Simulation summary

According to DFT (PBE), Ga2Al2SiO8 (space group C2/m) (biaxially strained by -0.8% in the (001) plane) has an effective mass of electrons of 0.37 m0. At the LAK level, K4Cl3Br (space group Pmmm) (+2.4% biaxial strain in the (010) plane, other dimensions held) shows an effective mass of electrons of 0.39 m0. At the DFT (PBEsol) level, Cs5NaSe3 (space group P-62m) shows an effective mass of electrons of 0.30 m0. According to DFT-LDA, PZT 50/50 (space group P4/mmm) (remark: doubtful) has an effective mass of electrons of 0.27 m0. According to DFT (PBEsol), Th2CeO6 (space group Immm) (remark: doubtful) has an effective mass of electrons of 9.15 m0. According to DFT (PBE), Mg4ZnS5 (space group I4/m) has an effective mass of electrons of 0.40 m0. According to DFT-LDA, zinc germanium nitride (space group P21/c) (uniaxial [100] strain of -1%) has an effective mass of electrons of 0.22 m0. At the DFT (PBE) level, YScAl2O6 (space group P21/c) shows an effective mass of electrons of 0.51 m0. At the r2SCAN+D4 level, magnesium iodide (space group P42/nmc) shows an effective mass of electrons of 0.30 m0. According to PBEsol+D3, 4H-silicon carbide ((0001) biaxial strain, ε∥ = +3%, ε⊥ = 0) has an effective mass of electrons of 0.33 m0. Experimentally, unstrained SiC (4H, P63mc) has an electron mass of 0.36 m_e (conductivity). According to DFT-LDA, PbCaTi2O6 (space group I-42m) (remark: doubtful) has an effective mass of electrons of 0.82 m0. According to GLLB-SC, titanium dioxide (space group Fd-3m) (P = 1.5 GPa) has an effective mass of electrons of 1.16 m0. Experimentally, TiO2 (anatase, I41/amd) at ambient pressure has an electron mass of 1 m_e (smallest effective mass, slightly oxygen-deficient). According to r2SCAN+D3(BJ), Ge11Si (space group P3m1) (remark: doubtful) has an effective mass of electrons of 0.07 m0. According to PBE+D3(BJ), ordered AlSe0.75S0.25 (space group P3m1) has an effective mass of electrons of 0.48 m0. At the SCAN level, KH2PO3Te (space group Cm) shows an effective mass of electrons of 0.66 m0. According to DFT (PBE), KY2CuS4 (space group Cmcm) (biaxially strained by -0.5% in the (001) plane) (remark: doubtful: the differences between the cells may be largely numerical noise or rounding) has an effective mass of electrons of 0.69 m0. At the revPBE level, Hf3Si3N8 (space group R3) shows an effective mass of electrons of 1.00 m0. According to DFT-LDA, nitratine (sodium nitrate) has an effective mass of electrons of 2.27 m0. According to DFT (PBE), KHAs2O6 (space group P21/c) has an effective mass of electrons of 0.56 m0. According to DFT-LDA, CdH2O2 (space group P-3m1) (uniaxially strained by +4.5% along [11-20], zero transverse strain) has an effective mass of electrons of 0.30 m0. At the r2SCAN+rVV10 level, W4S3Se5 (space group Pm) (+3.6% shear strain between [010] and [001]) (remark: doubtful) shows an effective mass of electrons of 0.47 m0. At the DFT (PBEsol) level, HfZr2TiO8 (space group Cmm2) (biaxially strained by -4.5% in the (001) plane) (remark: doubtful) shows an effective mass of electrons of 1.39 m0. At the DFT (PBE) level, HfZr2SnO8 (space group Pmm2) shows an effective mass of electrons of 0.45 m0. According to PBE+D3(BJ), CdHg3Cl8 (space group P-42m) has an effective mass of electrons of 0.32 m0. At the LDA+U level, H2Sb2TiO6 (space group P-3m1) (using the H2Sb2ZrO6 cell parameters) shows an effective mass of electrons of 0.53 m0. According to r2SCAN+rVV10, BeLa2Sb2Te (space group P-6m2) has an effective mass of electrons of 0.56 m0. According to DFT (PBEsol), La5AlO9 (space group R3) (remark: doubtful) has an effective mass of electrons of 3.01 m0. According to optB88-vdW, Ga2AlN3 (space group P63mc) has an effective mass of electrons of 0.20 m0. At the DFT-LDA level, MgSn2ZnO4 (space group P4/nmm) (P = 1 GPa) shows an effective mass of electrons of 0.41 m0. According to DFT-LDA, ZnCdGe2O6 (space group R3) has an effective mass of electrons of 0.21 m0. At the PBE+rVV10L level, cubic cesium antimonide (space group Fm-3m) (uniaxial [110] strain of -2%) shows an effective mass of electrons of 0.15 m0. According to DFT (PBE), LiAlTi2O6 (space group Pmm2) (P = 3 GPa) (remark: doubtful) has an effective mass of electrons of 2.35 m0.